First-principles data

RuGe (Pm-3m) | DFT-LDA | shear modulus (Hill average) 86.04 GPa | Young's modulus (Hill average) 231.6 GPa | elastic constant C11 456.6 GPa | elastic constant C12 147.4 GPa | elastic constant C44 56.86 GPa | Poisson's ratio (Hill average) 0.346
monoclinic IrCo2RuSi4 (Pm) | MACE-MPA-0 (machine-learned potential) | shear modulus (Hill average) 94.77 GPa | Young's modulus (Hill average) 243.1 GPa
monoclinic MoPdSi2 (P2_1) | PET-OMat-S (machine-learned potential) | shear modulus (Hill average) 66.33 GPa | Young's modulus (Hill average) 175.5 GPa
orthorhombic GaAl2P2Sb (Imm2), at the lattice parameters of GaAl2P2As | DFT (PBEsol) | shear modulus (Hill average) 38.61 GPa | Young's modulus (Hill average) 102.8 GPa
rhombohedral GaAlO3 (R3m) | DFT (PBEsol) | shear modulus (Hill average) 102.2 GPa | Young's modulus (Hill average) 264.6 GPa | elastic constant C11 362.1 GPa | elastic constant C12 207.3 GPa | elastic constant C13 107.7 GPa
hexagonal tungsten phosphide (P-6m2) | CHGNet 0.3.0 (machine-learned potential) | shear modulus (Hill average) 33.38 GPa | Young's modulus (Hill average) 94.75 GPa | elastic constant C11 211.8 GPa | elastic constant C12 153.9 GPa | elastic constant C13 206.3 GPa | elastic constant C33 358.7 GPa
monoclinic Cd3HgSTe3 (Pm) | Stillinger-Weber (force field) | shear modulus (Hill average) 20.75 GPa | Young's modulus (Hill average) 54.22 GPa | Poisson's ratio (Hill average) 0.306 | longitudinal speed of sound in a polycrystal 3.439 km/s | transverse speed of sound in a polycrystal 1.817 km/s | elastic Debye temperature 191.6 K
rhombohedral AgTlSe2 (R-3m) | PET-OMat-S (machine-learned potential) | shear modulus (Hill average) 15.04 GPa | Young's modulus (Hill average) 40.59 GPa | energy relative to the P3m1 structure 21.63 meV/atom | Poisson's ratio (Hill average) 0.350 | longitudinal speed of sound in a polycrystal 2.833 km/s | transverse speed of sound in a polycrystal 1.361 km/s